DFT results

At the B2GP-PLYP-D3(BJ)//ωB97X-D3(BJ) level, the reaction HfCl₃(NC₄H₈)(g) + e⁻ → HfCl₃⁺(g) + NC₄H₈(g) + 2e⁻ (ligand: pyrrolidino) (remark: not checked against measurements) shows a thermochemical threshold at 0 K of 12.10 eV. At the ωB97M-V//ωB97X-D3(BJ) level, the gas-phase dissociative electron attachment e⁻ + α-terpinene → C9H13 (SMILES C[CH]C1=CC=C(C)CC1) + CH3⁻ (parent molecule: 1-isopropyl-4-methyl-1,3-cyclohexadiene) (remark: not checked against measurements) shows a thermochemical threshold at 0 K of 2.80 eV. At the B2GP-PLYP-D3(BJ)//ωB97X-D3(BJ) level, gas-phase dissociative attachment (e + CH₂NH₂ → CH₂⁻ + NH₂) (parent molecule: aminomethyl radical) (remark: not checked against measurements) shows a thermochemical threshold at 0 K of 3.75 eV. At the B2GP-PLYP-D3(BJ)//ωB97X-D3(BJ) level, gas-phase O⁺ formation via e⁻ + TeO → Te + O⁺ + 2e⁻ (remark: not checked against measurements) shows a thermochemical threshold at 0 K of 17.37 eV. At the B2GP-PLYP-D3(BJ)//ωB97X-D3(BJ) level, the gas-phase ion-pair formation e⁻ + Ru(allyl)Br(CO)3 → RuBr(CO)3⁻ + allyl⁺ + e⁻ (remark: not checked against measurements) shows a thermochemical threshold at 0 K of 7.60 eV. At the ωB97M-V//ωB97X-D3(BJ) level, gas-phase negative ion formation via e⁻ + Sn(O)H → SnH⁻ + O (remark: not checked against measurements) shows a thermochemical threshold at 0 K of 2.44 eV. At the ωB97M-V//ωB97X-D3(BJ) level, the gas-phase dissociative ionization e⁻ + CH2NHMe → CH2=NH + CH3⁺ + 2 e⁻ (parent molecule: methylaminomethyl radical) (remark: not checked against measurements) shows a thermochemical threshold at 0 K of 10.62 eV. According to r2SCAN-D4//ωB97X-D3(BJ), the gas-phase dissociative ionization e⁻ + Re(OMe) → Re + OCH3⁺ (rearranged) + 2 e⁻ (remark: not checked against measurements) has a thermochemical threshold at 0 K of 10.42 eV. According to B2GP-PLYP-D3(BJ)//ωB97X-D3(BJ), the gas-phase dissociative ionization e⁻ + GaCl2(OPh) → GaCl(OPh) + Cl⁺ + 2 e⁻ (remark: not checked against measurements) has a thermochemical threshold at 0 K of 17.02 eV. According to r2SCAN-D4//ωB97X-D3(BJ), the gas-phase dissociative electron attachment e⁻ + Rh(MeCp)2 → Rh(MeCp)⁻ + MeCp (remark: not checked against measurements) has a thermochemical threshold at 0 K of 3.08 eV. According to r2SCAN-D4//ωB97X-D3(BJ), dissociative ionization of gaseous ReO₂Br into ReOBr + O⁺ + 2 e⁻ by electron impact (remark: not checked against measurements) has a thermochemical threshold at 0 K of 20.72 eV. At the B2GP-PLYP-D3(BJ)//ωB97X-D3(BJ) level, the gas-phase dissociative ionization e⁻ + Si(allyl)Me3 → SiMe3 + allyl⁺ + 2 e⁻ (remark: not checked against measurements) shows a thermochemical threshold at 0 K of 11.21 eV. At the ωB97M-V//ωB97X-D3(BJ) level, the gas-phase dissociative ionization e⁻ + Si(SiH3)F3 → SiF3 + SiH3⁺ + 2 e⁻ (remark: not checked against measurements) shows a thermochemical threshold at 0 K of 11.57 eV. At the CCSD(T)//ωB97X-D3(BJ) level, the gas-phase dissociative electron attachment e⁻ + CoCl2(OH) → CoCl2 + OH⁻ (remark: not checked against measurements) shows a thermochemical threshold at 0 K of 0.25 eV. According to B2GP-PLYP-D3(BJ)//ωB97X-D3(BJ), the gas-phase dissociative electron attachment e⁻ + Cu(acac)(C2H4) → Cu(acac)⁻ + C2H4 (acac: acetylacetonato) (remark: not checked against measurements) has a thermochemical threshold at 0 K of 1.44 eV. At the r2SCAN-D4//ωB97X-D3(BJ) level, the gas-phase dissociative ionization e⁻ + ZnMe2(NMe3) → ZnMe(NMe3)⁺ + CH3 + 2 e⁻ (remark: not checked against measurements) shows a thermochemical threshold at 0 K of 7.70 eV. At the ωB97M-V//ωB97X-D3(BJ) level, the gas-phase dissociative electron attachment e⁻ + Si(O)H(OH) → Si(O)H⁻ + OH (remark: not checked against measurements) shows a thermochemical threshold at 0 K of 3.39 eV. At the r2SCAN-D4//ωB97X-D3(BJ) level, the gas-phase dissociative ionization e⁻ + RuCl2(CO)3 → RuCl2(CO)2⁺ + CO + 2 e⁻ (remark: not checked against measurements; a ground state's spin is unsure) shows a thermochemical threshold at 0 K of 10.78 eV. According to CCSD(T)//ωB97X-D3(BJ), dissociative ionization of gaseous IrHF₃ into IrF₃ + H⁺ + 2 e⁻ by electron impact (remark: not checked against measurements) has a thermochemical threshold at 0 K of 16.09 eV. At the ωB97M-V//ωB97X-D3(BJ) level, the gas-phase dissociative ionization e⁻ + GaMe2(NH3) → GaMe(NH3) + CH3⁺ + 2 e⁻ (remark: not checked against measurements) shows a thermochemical threshold at 0 K of 11.34 eV. At the ωB97M-V//ωB97X-D3(BJ) level, the gas-phase dissociative ionization e⁻ + BH2(NMe3) → BH2 + NMe3⁺ + 2 e⁻ (remark: not checked against measurements) shows a thermochemical threshold at 0 K of 9.38 eV. According to r2SCAN-D4//ωB97X-D3(BJ), the gas-phase dissociative ionization e⁻ + SnMe(NH2)2 → SnMe(NH2) + NH2⁺ + 2 e⁻ (remark: not checked against measurements) has a thermochemical threshold at 0 K of 12.72 eV. According to ωB97M-V//ωB97X-D3(BJ), the gas-phase dissociative ionization e⁻ + GaF3(py) → GaF3⁺ + pyridine + 2 e⁻ (py: pyridine) (remark: not checked against measurements) has a thermochemical threshold at 0 K of 15.55 eV. According to B2GP-PLYP-D3(BJ)//ωB97X-D3(BJ), the gas-phase dissociative ionization e⁻ + TiOF → TiF + O⁺ + 2 e⁻ (remark: not checked against measurements) has a thermochemical threshold at 0 K of 20.59 eV.